Computed values

a mean-field microkinetic model on optB88-vdW//rev-vdW-DF2 (worse than guessing on published processes) run on thermal ALD of Mo on Mo(110) from Mo(PhMe)2, then H2O, doses: 10 Pa for 2 s then 100 Pa for 10 s, with 5 s purges (remark: this model missed its lab check; the model has no sink for the precursor's carbon, so any that stays limits growth; saturation is unsure, as dense layers rebuild the surface; no growth of Mo, with solid C favoured; that may be false, as this functional puts deposition too far uphill) finished: net GPC (Mo, 300 °C) = 0.018 atoms/nm²